DFT results

compound, case, method, Wiberg bond order from Ti to F, lowest Wiberg bond order from Ti to water, highest Wiberg bond order from Ti to water
[TiF2(H2O)4]⁺ in aqueous solution, "octahedral, spin multiplicity 2", ωB97M-V/SMD//B3LYP-D4 with no outer waters, 0.67, 0.29, 0.34